At the ωB97X-D3(BJ) level, gaseous AuF2 (name: gold difluoride) shows a Au-F distance (center to ligand) of 1.889 Å and a F-Au-F angle of 180 degrees.